Simulation summary

r2SCAN gives the (100) surface of Hf2Zr2O (P4/mmm) an energy of hydrogen adsorption with the regularized-restored SCAN (r²SCAN) functional of -0.93 eV, an energy of sulfur adsorption with the regularized-restored SCAN (r²SCAN) functional of -4.30 eV and a r2SCAN adsorption energy of H relative to that of S of 3.37 eV.
r2SCAN predicts that the (10-10) surface of Pd25Ge9 (P-3) has an energy of hydrogen adsorption with the regularized-restored SCAN (r²SCAN) functional of -0.50 eV, a r²SCAN adsorption energy of CO of -1.716 eV and a r²SCAN adsorption energy difference ΔE_H − ΔE_CO of 1.21 eV.
r2SCAN gives GeVO2(0001) surface (R-3m) an energy of hydrogen adsorption with the regularized-restored SCAN (r²SCAN) functional of -0.558 eV.
r2SCAN predicts that the (111) surface of L12 MnNi3 (Pm-3m) has an energy of hydrogen adsorption with the regularized-restored SCAN (r²SCAN) functional of -0.66 eV, an energy of chlorine adsorption with the regularized-restored SCAN (r²SCAN) functional of -1.64 eV and a r2SCAN adsorption energy of H relative to that of Cl of 0.98 eV.
r2SCAN predicts that intermetallic SrIr(010) surface (Cmcm) has an energy of hydrogen adsorption with the regularized-restored SCAN (r²SCAN) functional of -0.77 eV, a r²SCAN adsorption energy of CH3 of 0.37 eV and a r²SCAN adsorption energy difference ΔE_H − ΔE_CH3 of -1.14 eV.
r2SCAN predicts that T2-phase Ta5GeB2(001) surface has an energy of hydrogen adsorption with the regularized-restored SCAN (r²SCAN) functional of -1.31 eV.
r2SCAN gives the (210) surface of HfAs2 (Pnma) an energy of hydrogen adsorption with the regularized-restored SCAN (r²SCAN) functional of -0.23 eV.
r2SCAN predicts that the (10-1) surface of CuNbTe2 (copper niobium telluride) (P2_1/m) has an energy of hydrogen adsorption with the regularized-restored SCAN (r²SCAN) functional of 0.00 eV, a r²SCAN adsorption energy of NH2 of 0.25 eV and a r²SCAN adsorption energy difference ΔE_H − ΔE_NH2 of -0.25 eV.
r2SCAN gives the (114) surface of TiMn2Al5 (I4/mmm) an energy of hydrogen adsorption with the regularized-restored SCAN (r²SCAN) functional of -0.62 eV, an energy of sulfur adsorption with the regularized-restored SCAN (r²SCAN) functional of -1.98 eV and a r2SCAN adsorption energy of H relative to that of S of 1.36 eV.
r2SCAN predicts that CaCu6Si2 (calcium copper silicide) (P4/mmm) (remark: −0.49 eV on another face) has an energy of hydrogen adsorption with the regularized-restored SCAN (r²SCAN) functional of -0.26 eV.
r2SCAN predicts that the (111) surface of Sr2Cu3O5 (strontium copper oxide) (Cmmm) has an energy of hydrogen adsorption with the regularized-restored SCAN (r²SCAN) functional of -1.89 eV.
r2SCAN gives C15 Ni2Ca(111) surface an energy of hydrogen adsorption with the regularized-restored SCAN (r²SCAN) functional of -0.93 eV.
r2SCAN gives the (100) surface of GaCr4S8 (gallium chromium sulfide) (F-43m) an energy of hydrogen adsorption with the regularized-restored SCAN (r²SCAN) functional of -0.27 eV.
r2SCAN predicts that L21 TiRu2Si(110) surface has an energy of hydrogen adsorption with the regularized-restored SCAN (r²SCAN) functional of -0.84 eV, a r²SCAN adsorption energy of OH of -1.191 eV and a r²SCAN adsorption energy difference ΔE_H − ΔE_OH of 0.35 eV.
r2SCAN gives stannite-type MnCu2GeTe4(001) surface an energy of hydrogen adsorption with the regularized-restored SCAN (r²SCAN) functional of 0.40 eV, an energy of nitrogen adsorption with the regularized-restored SCAN (r²SCAN) functional of 2.06 eV and a r2SCAN adsorption energy of H relative to that of N of -1.66 eV.
r2SCAN predicts that intermetallic TiVCu2(001) surface (P4/nmm) (slab: large) has an energy of hydrogen adsorption with the regularized-restored SCAN (r²SCAN) functional of -0.18 eV, a r²SCAN adsorption energy of OH of -0.508 eV and a r²SCAN adsorption energy difference ΔE_H − ΔE_OH of 0.33 eV.
r2SCAN predicts that the (100) surface of CeRh3B (Pm-3m) has an energy of hydrogen adsorption with the regularized-restored SCAN (r²SCAN) functional of -0.96 eV, an energy of sulfur adsorption with the regularized-restored SCAN (r²SCAN) functional of -2.975 eV and a r2SCAN adsorption energy of H relative to that of S of 2.02 eV.
r2SCAN gives intermetallic CoIr8(301) surface (I4/mmm) an energy of hydrogen adsorption with the regularized-restored SCAN (r²SCAN) functional of -0.57 eV, an energy of sulfur adsorption with the regularized-restored SCAN (r²SCAN) functional of -2.51 eV and a r2SCAN adsorption energy of H relative to that of S of 1.94 eV.
r2SCAN predicts that intermetallic Ba6IrPd2(101) surface (Pnnm) has an energy of hydrogen adsorption with the regularized-restored SCAN (r²SCAN) functional of -0.581 eV, a r²SCAN adsorption energy of CO of -1.68 eV and a r²SCAN adsorption energy difference ΔE_H − ΔE_CO of 1.10 eV.
r2SCAN predicts that Sc3AsTe2(01-12) surface (R-3m) (slab: large) has an energy of hydrogen adsorption with the regularized-restored SCAN (r²SCAN) functional of -0.51 eV, an energy of chlorine adsorption with the regularized-restored SCAN (r²SCAN) functional of -2.61 eV and a r2SCAN adsorption energy of H relative to that of Cl of 2.10 eV.
r2SCAN predicts that the (110) surface of Ti2CuSb3 (titanium copper antimonide) (P-4m2) has an energy of hydrogen adsorption with the regularized-restored SCAN (r²SCAN) functional of -0.30 eV, a r²SCAN adsorption energy of OH of -0.953 eV and a r²SCAN adsorption energy difference ΔE_H − ΔE_OH of 0.66 eV.
r2SCAN gives intermetallic MnNi4Zn3(01-18) surface (R-3m) an energy of hydrogen adsorption with the regularized-restored SCAN (r²SCAN) functional of -0.80 eV, an energy of sulfur adsorption with the regularized-restored SCAN (r²SCAN) functional of -2.46 eV and a r2SCAN adsorption energy of H relative to that of S of 1.66 eV.
r2SCAN predicts that the (103) surface of SmPd2Ge2 (samarium palladium germanide) (I4/mmm) has an energy of hydrogen adsorption with the regularized-restored SCAN (r²SCAN) functional of -0.06 eV, a r²SCAN adsorption energy of CO of -0.736 eV and a r²SCAN adsorption energy difference ΔE_H − ΔE_CO of 0.68 eV.
r2SCAN predicts that the (0001) surface of Nb2C (diniobium carbide) (P-3m1) (slab: large) has an energy of hydrogen adsorption with the regularized-restored SCAN (r²SCAN) functional of -1.35 eV, an energy of chlorine adsorption with the regularized-restored SCAN (r²SCAN) functional of -2.88 eV and a r2SCAN adsorption energy of H relative to that of Cl of 1.53 eV.
r2SCAN predicts that YZr4N4 (C2/m) (slab: large) (remark: −1.52 eV on another face) has an energy of hydrogen adsorption with the regularized-restored SCAN (r²SCAN) functional of -0.78 eV.
r2SCAN predicts that intermetallic Ba4Bi3(100) surface (I-43d) has an energy of hydrogen adsorption with the regularized-restored SCAN (r²SCAN) functional of 0.188 eV, a r²SCAN adsorption energy of CO of -0.72 eV and a r²SCAN adsorption energy difference ΔE_H − ΔE_CO of 0.91 eV.
r2SCAN predicts that NiAs-type BiRh(10-10) surface (P6_3/mmc) (slab: large) has an energy of hydrogen adsorption with the regularized-restored SCAN (r²SCAN) functional of -0.53 eV, an energy of sulfur adsorption with the regularized-restored SCAN (r²SCAN) functional of -0.78 eV and a r2SCAN adsorption energy of H relative to that of S of 0.25 eV.
r2SCAN predicts that intermetallic Rh3Pb7(211) surface (Im-3m) has an energy of hydrogen adsorption with the regularized-restored SCAN (r²SCAN) functional of -0.202 eV.
r2SCAN gives intermetallic Fe9Co7(110) surface (Pm-3m) an energy of hydrogen adsorption with the regularized-restored SCAN (r²SCAN) functional of -0.66 eV, an energy of sulfur adsorption with the regularized-restored SCAN (r²SCAN) functional of -2.51 eV and a r2SCAN adsorption energy of H relative to that of S of 1.86 eV.
r2SCAN gives intermetallic PrEuPd4(100) surface (F-43m) an energy of hydrogen adsorption with the regularized-restored SCAN (r²SCAN) functional of -0.69 eV, a r²SCAN adsorption energy of CO of -2.132 eV and a r²SCAN adsorption energy difference ΔE_H − ΔE_CO of 1.44 eV.
r2SCAN gives the (10-10) surface of Nb3Se4 (niobium selenide) (P6_3/m) an energy of hydrogen adsorption with the regularized-restored SCAN (r²SCAN) functional of -1.00 eV.
r2SCAN gives the (110) surface of Mn2Fe3Al4 (C2/m) (slab: large) an energy of hydrogen adsorption with the regularized-restored SCAN (r²SCAN) functional of -0.578 eV.